Calculated properties

Formula, Symmetry, System, Functional, Result
SnCo₂Zr₂, P4/mbm, "(101) slab, d_slab = 11.9 Å", r2SCAN meta-GGA, mean distance to the nearest neighbour 2.558 Å; distance between the film's outermost nuclei 11.01 Å; shortest distance between two atoms 2.368 Å
CsGeBiBr₆, P312, "(11-20) slab, d_slab = 10.9 Å", GGA-PBEsol, mean distance to the nearest neighbour 2.777 Å; distance between the film's outermost nuclei 11.22 Å; shortest distance between two atoms 2.448 Å
Ga₂Ca₈Si, C2/m, "(110) slab, d_slab = 9.9 Å", r2SCAN meta-GGA, mean distance to the nearest neighbour 3.032 Å; distance between the film's outermost nuclei 9.507 Å; shortest distance between two atoms 2.969 Å
SnIrY, Pnma, "(001) slab, d_slab = 15.9 Å", r2SCAN meta-GGA, mean distance to the nearest neighbour 2.740 Å; distance between the film's outermost nuclei 14.54 Å; shortest distance between two atoms 2.672 Å
Rh₂CaGe₂, P4/nmm, "(100) slab, d_slab = 6.3 Å", r2SCAN meta-GGA, mean distance to the nearest neighbour 2.559 Å; distance between the film's outermost nuclei 4.281 Å; shortest distance between two atoms 2.392 Å
Ga₄Ta₂Sc, -, "(101)-oriented film, roughly 13 angstroms thick, using the ordered phase's crystallographic axes, outermost gallium atoms replaced by indium", GGA-PBEsol, mean distance to the nearest neighbour 2.684 Å; height between the outermost atoms 11.69 Å; distance from a replaced site to the nearest atom of the rest of the film 2.747 Å
Mn₂Ca₂P₂N, C2/m, "(010) slab, d_slab = 9.2 Å", GGA-PBEsol, mean distance to the nearest neighbour 2.084 Å; distance between the film's outermost nuclei 7.491 Å; shortest distance between two atoms 1.722 Å
Sn₃Pd₂RuMg₃, P-62m, "(10-10) slab, d_slab = 6.6 Å", r2SCAN meta-GGA, mean distance to the nearest neighbour 2.715 Å; distance between the film's outermost nuclei 5.009 Å; shortest distance between two atoms 2.667 Å
Ga₂Mg, -, "(0001)-oriented film, approximately 10 Å thick, with Al on the outermost Ga sites", GGA-PBEsol, mean distance to the nearest neighbour 2.709 Å; height between the outermost atoms 9.803 Å; distance from a replaced site to the nearest atom of the rest of the film 2.803 Å
ScBaAs, P4/nmm, "(101) slab, d_slab = 15.9 Å", r2SCAN meta-GGA, mean distance to the nearest neighbour 2.941 Å; distance between the film's outermost nuclei 14.81 Å; shortest distance between two atoms 2.650 Å
CdMg₂Se₃, Cc, "(010) slab, d_slab = 6.3 Å", HSE06 hybrid DFT, mean distance to the nearest neighbour 2.531 Å; distance between the film's outermost nuclei 4.448 Å; shortest distance between two atoms 2.499 Å
ZnCuOS, P3m1, "(11-20) slab, d_slab = 8.3 Å", GGA-PBEsol, mean distance to the nearest neighbour 1.991 Å; distance between the film's outermost nuclei 7.500 Å; shortest distance between two atoms 1.846 Å
AgHf, P4/nmm, "(001) slab, d_slab = 6.5 Å", r2SCAN meta-GGA, mean distance to the nearest neighbour 2.860 Å; distance between the film's outermost nuclei 4.605 Å; shortest distance between two atoms 2.844 Å
Al₅Cu, P4/mmm, "(101) slab, d_slab = 10.9 Å", r2SCAN meta-GGA, mean distance to the nearest neighbour 2.658 Å; distance between the film's outermost nuclei 10.01 Å; shortest distance between two atoms 2.504 Å
AlZn₃La, I4mm, "(100) slab, d_slab = 8.6 Å", r2SCAN meta-GGA, mean distance to the nearest neighbour 2.639 Å; distance between the film's outermost nuclei 6.607 Å; shortest distance between two atoms 2.451 Å
Hg₂Cd₂MgTe₅, Imm2, "(100) slab, d_slab = 9.2 Å", HSE06 hybrid DFT, mean distance to the nearest neighbour 2.776 Å; distance between the film's outermost nuclei 7.467 Å; shortest distance between two atoms 2.747 Å
Al₃PdIr₂Zr₃, -, "(10-10)-oriented film, roughly 12 angstroms thick, using the ordered phase's crystallographic axes, outermost zirconium atoms replaced by tantalum", GGA-PBEsol, mean distance to the nearest neighbour 2.616 Å; height between the outermost atoms 10.45 Å; distance from a replaced site to the nearest atom of the rest of the film 2.548 Å
Ti2PtAgAl2, P-6m2, "(11-20) surface, 6.6 Å film", r2SCAN meta-GGA, mean distance to the nearest neighbour 2.606 Å; distance between the film's outermost nuclei 4.761 Å; shortest distance between two atoms 2.428 Å
Ir₃Ru, R-3m, "(11-20) slab, d_slab = 8.1 Å", r2SCAN meta-GGA, mean distance to the nearest neighbour 2.586 Å; distance between the film's outermost nuclei 6.541 Å; shortest distance between two atoms 2.550 Å
PdIrBaO₆, P312, "(11-20) slab, d_slab = 7.8 Å", GGA-PBEsol, mean distance to the nearest neighbour 1.936 Å; distance between the film's outermost nuclei 7.822 Å; shortest distance between two atoms 1.732 Å
TiRu3Al2, Cmmm, "(010) surface, 6.3 Å film", r2SCAN meta-GGA, mean distance to the nearest neighbour 2.578 Å; distance between the film's outermost nuclei 4.181 Å; shortest distance between two atoms 2.573 Å
Co₃Ru₂, Immm, "(001) slab, d_slab = 12.6 Å", r2SCAN meta-GGA, mean distance to the nearest neighbour 2.465 Å; distance between the film's outermost nuclei 11.30 Å; shortest distance between two atoms 2.425 Å
Ge3C2, Imm2, "(110) surface, 8.1 Å film", r2SCAN meta-GGA, mean distance to the nearest neighbour 2.017 Å; distance between the film's outermost nuclei 8.181 Å; shortest distance between two atoms 1.906 Å
SnFe₅, P-3m1, "(10-10) slab, d_slab = 10.6 Å", r2SCAN meta-GGA, mean distance to the nearest neighbour 2.439 Å; distance between the film's outermost nuclei 9.372 Å; shortest distance between two atoms 2.303 Å
Co3AlSi5, C2/c, "(100) surface, 11.4 Å film", r2SCAN meta-GGA, mean distance to the nearest neighbour 2.288 Å; distance between the film's outermost nuclei 9.596 Å; shortest distance between two atoms 2.263 Å
Sc₂As, P-62m, "(10-10) slab, d_slab = 6.3 Å", r2SCAN meta-GGA, mean distance to the nearest neighbour 2.729 Å; distance between the film's outermost nuclei 4.741 Å; shortest distance between two atoms 2.684 Å
CuAu₃Hf₂, P4mm, "(110) slab, d_slab = 7.4 Å", r2SCAN meta-GGA, mean distance to the nearest neighbour 2.784 Å; distance between the film's outermost nuclei 5.065 Å; shortest distance between two atoms 2.717 Å
niobium disulfide, R-3m, "2D slab, 4L", r2SCAN+D3(BJ), mean distance to the nearest neighbour 2.472 Å; height between the outermost atoms 21.20 Å; mean spacing of the layers 6.048 Å
θ-tantalum nitride, P-6m2, "(11-20) slab, d_slab = 7.3 Å", r2SCAN meta-GGA, mean distance to the nearest neighbour 2.144 Å; distance between the film's outermost nuclei 5.703 Å; shortest distance between two atoms 2.055 Å
Cr₄Mo₃, I4/mmm, "(110) slab, d_slab = 4.2 Å", r2SCAN meta-GGA, mean distance to the nearest neighbour 2.303 Å; distance between the film's outermost nuclei 2.041 Å; shortest distance between two atoms 2.220 Å
PdNb, P4/mmm, "(110) slab, d_slab = 5.9 Å", r2SCAN meta-GGA, mean distance to the nearest neighbour 2.732 Å; distance between the film's outermost nuclei 3.844 Å; shortest distance between two atoms 2.705 Å
CuNi₂Zr, I4/mmm, "(100) slab, d_slab = 7.6 Å", r2SCAN meta-GGA, mean distance to the nearest neighbour 2.534 Å; distance between the film's outermost nuclei 5.933 Å; shortest distance between two atoms 2.450 Å